Simulation summary

Calculations on tetragonal PdAuIn4 (P4/mmm) with PET-OMat-S (machine-learned potential) yield a volume per atom of 23.6 A^3/atom.

With BLYP, we obtain for orthorhombic W2Ta (Cmmm) (remark: doubtful: it includes the strain energy of another functional's geometry) a ΔHf of -0.07 eV per atom.